Calculated properties

Q: What does r²SCAN+rVV10 give for the reaction O-H* + O-Pd(acac)* → (O)2Pd* + Hacac (later ligand exchange; following O-H* + Pd(acac)2 → O-Pd(acac)* + Hacac; the grafted Pd is bonded to one O and one OH of the surface) on OH-covered a-SiO₂ with 4.1 OH sites per nm² (lateral cell size 1.45 nm²) (remark: one patch of a glass that a learned potential made)?
A: The H-O distance at the transition state (a bond that the reaction forms) is 1.09 Å, the Pd-O distance at the transition state (a bond that the reaction forms) is 2.04 Å, the O-H distance at the transition state (a bond that the reaction breaks) is 1.44 Å, the Pd-O distance at the transition state (a bond that the reaction breaks, shorter of two) is 1.99 Å, the Pd-O distance at the transition state (a bond that the reaction breaks, longer of two) is 2.00 Å and the lower bound on the transition state's imaginary frequency is 696 cm-1.

Task: estimate the r²SCAN+rVV10 result for a surface N atom (bonded to 3 Si; 2.0 Å below the adsorbate-free surface's top heavy atom; one of 2 alike) beside intact adsorbed CO on pristine β-Si₃N₄(101̄0) (surface coverage 0.76 nm⁻²) (remark: a bond of the surface opens).
Answer: shortest bond length N-Si 1.74 Å and longest bond length N-Si 1.76 Å

Q: What does r²SCAN+rVV10 give for the band of the rock of CH3 bonded to Si (the lower in wavenumber of 2 such; 3 modes per cell) at the reacting site after the step SiMe3* → SiMe2* + Me* (earlier: SiMe3(NMe2) dissociates at its bond to NMe2) on bare Al(111) surface (A_cell = 1.1 nm²) (remark: such values missed their lab check in r2SCAN+rVV10; the product may have lower forms)?
A: The harmonic wavenumber (intensity-weighted mean) is 757 cm-1 and the harmonic wavenumber with D in place of H is 594 cm-1.

Task: estimate the harmonic transition-state theory on r²SCAN+rVV10//rev-vdW-DF2 result for the reaction MoCp2Cl2* → Mo(cyclo[CCHCHCHCH])CpCl2* + H* on Mo(110) precovered with 9.1 CO per nm² (lateral cell area: 1.75 nm²) (remark: the same calculation in rev-vdW-DF2 missed its lab check on clean surfaces' barriers; any barrier to entering the layer is left out; may be too fast, as any rise to the separated fragments isn't counted).
Answer: log10 of the reaction probability per collision from the gas (300 °C, if the layer doesn't block it) 0.0

Q: What does PBEsol on r²SCAN geometries give for interstitially incorporated Zn in amorphous La₂O₃ (E_F halfway between the valence and conduction band edges) (remark: not checked against measurements; a learned potential made the glass)?
A: The most stable charge state is 2 e.

Task: estimate the HSE06 result for N substituting for O, with H added, near the a-SiO₂/a-InGaZnO₄ interface (a-InGaZnO₄ side of interface 2, d = 6.3 Å) (remark: one site in one model; the passivant doesn't stay bonded at the defect).
Answer: net spin moment (charge state +5) 1 μB and largest Hirshfeld spin of one atom, on N (charge state +5) 0.56 μB

Q: What does RPBE give for Mn substituting for Ni at the coincidence interface of Si-terminated NiSi2(111) with O-terminated α-quartz SiO2(0001) (one solute per 0.88 nm² of interface, lattice-matched at 7:4 surface cells with a 19.1° twist, mismatch strain of 2.4% and 2.4% taken up by SiO₂) (remark: not checked against measurements; an idealized interface, with no sites tried inside the SiO2; the partner has distorted)?
A: The segregation energy from a substitutional site in bulk NiSi2 (negative if bound) (most stable site) is 0.34 eV.

Q: What does r2SCAN give for interstitially incorporated Re in amorphous Ru₈₀P₂₀ (geometry-optimized from the largest cavities, site average) (remark: this method missed its lab check; a learned potential made the glass; single hops understate the barrier to diffusion)?
A: The barrier of the easiest single hop is 1.22 eV.

Q: What does RPBE give for a single Re adatom on Pt(111) (unreacted with the surface) (remark: the same calculation in r2SCAN+rVV10 missed its lab check)?
A: The binding energy against the free atom (positive if bound) is 4.52 eV.

Q: What does PBEsol on HSE06 geometries give for a pair made of Bi at a substitutional site and N in an interstitial position (Bi_Si–Nᵢ) in Si-I (charge +1, spin 1/2, about Cs symmetry, nucleus: Si with 1 N at 1.73 Å and 3 Si at 2.30 to 2.56 Å, with the most spin) (remark: sensitive to the k-mesh; the isotropic part lacks core polarization)?
A: The isotropic ²⁹Si hyperfine coupling a is -58.9 MHz and the axial ²⁹Si hyperfine coupling b (A∥ = a + 2b) is -24.7 MHz.

Task: estimate the HSE06 result for an O vacancy next to 2 substitutional N on 2 neighboring O sites, near the interface of amorphous Al₂O₃ on amorphous InGaZnO₄ (a-InGaZnO₄ side of interface 1, d = 6.4 Å) (remark: one site in one model; shallow levels aren't counted; a nearby site is lower; a lower state of another sort isn't counted; includes a wider rearrangement of the stack; a more oxidized form may be more stable).
Answer: stable charge with the Fermi level at the VBM of amorphous InGaZnO4 6 e

Task: estimate the HSE06 result for a pair made of Si at the Hf position and Si at the Hf position (Si_Hf–Si_Hf) in m-HfO₂ (charge -1, spin 1/2, about C1 symmetry, nucleus: Hf with 7 O at 2.04 to 2.23 Å, 3.46 Å from the atom with the most spin) (remark: this charge is never the stable one).
Answer: net spin on the atom (in its Voronoi cell) 0.008 electrons and net d spin on the atom (in its PAW sphere) 0.008 electrons

Task: estimate the HSE06 on r²SCAN+rVV10 geometries result for polar orthorhombic (Pca21) HfO2 with La on 6.25% of the cation sites and compensating vacancies on 1.56% of the O sites ((111) film at +2% biaxial strain, one quasi-random Hf30La2O63 cell, uniform polarization reversal with the polar and spacer layers swapping roles) (remark: not checked against measurements; may be too low, as this method's own top may lie elsewhere; another path to the same state is lower).
Answer: switching barrier 35.0 meV per formula unit

Q: What does r²SCAN+rVV10//rev-vdW-DF2 give for the reaction NbF5* + H* → NbF4* + HF* on Si-terminated NbSi2(10-12) precovered with 9.8 H per nm² (1.53 nm² cell) (remark: the same calculation in rev-vdW-DF2 missed its lab check on clean surfaces' barriers; it may split as it lands; the surface itself rearranges; the layer rearranges into a higher form than its reference, and a lower one may exist; the barrier may be too low, as DFT didn't follow the whole path; DFT didn't follow the whole path)?
A: The activation barrier from the separately adsorbed reactants is 2.07 eV.

Q: What does optB86b-vdW on r²SCAN geometries give for La at the Si position (La_Si) in Ni₃Si [Pm3̄m] (remark: not checked against measurements)?
A: The solution energy (against bulk La and bulk Si) is 2.91 eV.

Task: estimate the r²SCAN+rVV10 result for an isolated Ir adatom at a close-packed step edge of Au(100) (remark: this method missed its lab check on metal adatoms; the adatom is metastable, as it's lower once it enters or rearranges the surface; functionals disagree on its spin).
Answer: adsorption energy at the step's foot, from the free atom (negative if bound) -4.742 eV

Q: What does PBEsol ΔSCF on r²SCAN+rVV10 geometries give for a C atom (in C2H4; bonded to 2 H and C, and to Si of the surface) of reacted C2H4 (inserted into a surface Ge-Si bond) on Si0.5Ge0.5(100), with OH on each dimer's Si and H on its Ge, on alternate sides of the row (coverage 0.82 per nm²) (remark: one random arrangement of the alloy; other products may be lower)?
A: The core-level C 1s binding energy (from the vacuum level of the adsorbate-free surface, calibrated to one measured line) is 288.49 eV.

Task: estimate the r2SCAN result for an O atom (bonded to 2 In and 2 Zn; 3.90 Å from the defect) (the lower in shift of 2 such) at an O vacancy with one H 4.1 Å away (charge -1; as H on metal; the missing O was bonded to 1 In and 3 Zn; the metals nearest to the vacant site are In at 1.4 Å, Zn at 1.8 Å, Zn at 2.1 Å, Zn at 2.7 Å and Zn at 3.3 Å) in amorphous InZnO_x (In/Zn = 1/3) (remark: not checked against measurements; a learned potential made the glass; it may ionize in a larger cell; metals trap two of the electrons, and in HSE06 such forms are almost never as stable as charge +1; without the cell's charged background, about 0.2 eV higher per unit of positive charge; with the core hole its sign may differ).
Answer: initial-state O 1s binding-energy shift (relative to its element's mean in the defect-free film) -0.04 eV and initial-state O 1s binding-energy shift (relative to the same atom without the defect) 0.08 eV

Q: What does harmonic transition-state theory on RPBE//rev-vdW-DF2 give for cyclo[CH₂CH₂CH₂CH₂CH₂CH₂](ads) → cyclo[CH₂CH₂CH₂CH₂CH₂CH](ads) + H(ads) on Si/Ti-terminated TiSi₂(131) (C54 structure, axes a < b < c)?
A: The log10 of the forward rate constant in s⁻¹ (200 °C) is 1.4, the log10 of the forward rate constant in s⁻¹ (300 °C) is 3.3, the log10 of the forward rate constant in s⁻¹ (400 °C) is 4.7, the log10 of the backward rate constant in s⁻¹ (300 °C, per site at unit coverages) is 7.1 and the log10 of the reaction probability per collision from the gas (300 °C) is -13.4.

Task: estimate the PBE0-D3(BJ)//ωB97X-D3(BJ) result for the gas-phase ion-pair formation e⁻ + Hf(NHtBu)(OMe)3 → Hf(OMe)3⁻ + NHtBu⁺ (rearranged) + e⁻ (remark: not checked against measurements).
Answer: thermochemical threshold energy at 0 K 8.81 eV

Task: estimate the TASK on r²SCAN geometries result for InGaZnO4 (R3m) with W on 4% of the In sites (4.9×10²⁰ cm⁻³) (crystal with Ga and Zn in separate layers, periodic array of neutral dopants, at the undoped r2SCAN lattice, site symmetry 3m, no spin-orbit coupling) (remark: not checked against measurements; one dopant per cell can't show mixed charge states; dopant states pin the Fermi level, so the carrier count is an estimate).
Answer: number of free electrons per dopant 0.31

Task: estimate the HSE06 on r²SCAN geometries result for an O atom (bonded to 2 In and 1 Ga at 1.84 to 2.18 Å) in amorphous multicomponent oxide with In, Ga and Zn cations in a mole ratio of 2:3:1 (non-defective cell, melt-quench realization 8) (remark: such values missed their lab check; a learned potential made the glass).
Answer: quadrupole coupling C_Q of ¹⁷O 4.95 MHz

Task: estimate the rev-vdW-DF2 on r²SCAN+rVV10 geometries result for single V atom on freestanding 1H-MoTe₂ monolayer with one Te vacancy in the top Te layer (remark: not checked against measurements; the top is a crossing of two electronic states; assumes that the spin changes freely; leaving the opening costs more).
Answer: barrier to pass through the sheet from its deepest site 3.18 eV

Task: estimate the binary-encounter-Bethe (BEB) theory on G0W0 levels//ωB97X-D3(BJ) result for gaseous Te(NH2)(NEt2) (name: amido(diethylamido)tellurium) (remark: not checked against measurements).
Answer: electron-impact ionization rate coefficient (Maxwellian electrons, kT = 2 eV) 1.2e-15 m³/s, electron-impact ionization rate coefficient (Maxwellian electrons, kT = 3 eV) 7.4e-15 m³/s, electron-impact ionization rate coefficient (Maxwellian electrons, kT = 5 eV) 3.9e-14 m³/s and electron-impact ionization rate coefficient (Maxwellian electrons, kT = 10 eV) 1.8e-13 m³/s

Q: What does optB88-vdW//rev-vdW-DF2 give for the reaction MoOCl4* → MoOCl3* + Cl* on Si-terminated Mo3Si(110) precovered with 3.0 N(CH3)2 per nm² (1.35 nm² cell) (remark: the same calculation in rev-vdW-DF2 missed its lab check on clean surfaces' barriers; the layer rearranges into a higher form than its reference, and a lower one may exist)?
A: The activation barrier from the adsorbed reactant is 0.22 eV, the energy of the transition state relative to the gas-phase reactant is -3.06 eV and the energy of the transition state less that on the clean surface, both relative to the gas is 0.39 eV.

Task: estimate the r²SCAN + transition-state theory with a kT/h prefactor result for an O vacancy near the interface of SiO2 on Si0.75Ge0.25(001) strained to Si (2.0 Å into the amorphous SiO2 from interface 1, total charge 0, reaction: Si-Si + HCl → Si-Cl + H-Si) (remark: one path at one site in one model; may include a change elsewhere in the stack; not checked against measurements).
Answer: log10 of the zero-point-corrected forward rate per second (at 125 °C) 2.2, log10 of the zero-point-corrected forward rate per second (at 400 °C) 6.8, log10 of the zero-point-corrected reverse rate per second (at 125 °C) -14.3 and log10 of the zero-point-corrected reverse rate per second (at 400 °C) -3.0

Q: What does rev-vdW-DF2 give for the reaction O₂* → 2 O* on Ru(101̄5) precovered with 1.2 dmpd per nm² (1.69 nm² cell, dmpd: 2,4-dimethylpentadienyl) (remark: not checked against measurements; an adsorbed state may be short-lived; it may split as it lands)?
A: The reaction energy (each species adsorbed separately) is -3.53 eV.

Task: estimate the PBEsol on r²SCAN geometries result for vacancy-mediated Re diffusion in HfB₂ [P6/mmm] (substitutional on the Hf site, paired with a Hf vacancy, chemical potentials limited by the elemental phases or spontaneous vacancy formation, competing compounds neglected) (remark: the same calculation in r2SCAN missed its lab check; may not be converged with the cell's size; diffusion in real samples may be far faster).
Answer: activation energy of diffusion with equilibrium vacancies (Hf-rich) 10.63 eV and activation energy of diffusion with equilibrium vacancies (B-rich) 7.40 eV

Task: estimate the HSE06-D3(BJ) on r²SCAN+rVV10 geometries result for a bilayer of GaSe-type Ga2SeTe (Te-Ga-Ga-Se from the bottom) on SnSe2 midway between AbC AccA and AbC BaaB stacking (stacking listed bottom to top, anions in uppercase, layers strained to a common in-plane lattice constant) (remark: not checked against measurements).
Answer: electrostatic potential step (vacuum above minus below) -234.9 mV

Task: estimate the collision-limit rate theory on PBE0-D3(BJ)//ωB97X-D3(BJ) result for the protolytic elimination of HCl from RuClF(CO)₃ + HF to form RuF₂(CO)₃ in the gas phase (remark: the same calculation in ωB97M-V missed its lab check on rates; no saddle was found, and the real rate may be far lower).
Answer: log10 of an upper bound on the rate constant in cm³ molecule⁻¹ s⁻¹ (100 °C, high-pressure limit) -17.5, log10 of an upper bound on the rate constant in cm³ molecule⁻¹ s⁻¹ (200 °C, high-pressure limit) -15.8, log10 of an upper bound on the rate constant in cm³ molecule⁻¹ s⁻¹ (300 °C, high-pressure limit) -14.6 and log10 of an upper bound on the rate constant in cm³ molecule⁻¹ s⁻¹ (400 °C, high-pressure limit) -13.8

Task: estimate the PBE0-D3(BJ) on r²SCAN+rVV10 geometries result for the reaction La-O + H2O → La-OH + H-O of one molecule with one La-O bond in amorphous phase of La₂O₃ (at one representative 2.34 Å La–O bond, attacked La coordinated by 7 O, leaving O by 4 La at 96°, 102° and 102° to that bond) (remark: barely checked against measurements; a learned potential made the glass; other bonds change too; probably about 0.2 eV too low, to judge by coupled cluster on molecules; the search is unsure in glasses with a metal; next to no barrier is left with zero-point energy; the attacked bond doesn't fully break).
Answer: activation barrier (from the molecule's lowest state beside the bond) -0.02 eV

Q: What does B3LYP-D4/C-PCM give for the transition state in the aqueous oxidation of the Si-Si bond of SiH3-SiH3 (a cluster model of silicon) by H2O2 with H3O⁺ (3 further explicit waters, etchant at 1 mol/L, its parts already together, one-step oxidation; at this point: 2 Si-O bonds form, Si-Si breaks, O-O breaks and 2 H transfers)?
A: The Si-Si distance (bond to the leaving group) is 2.413 Å, the magnitude of the imaginary frequency is 471 cm-1, the Si-O distance (forming bond) is 2.681 Å and the angle between the forming bond and the bond to the leaving group is 44 degrees.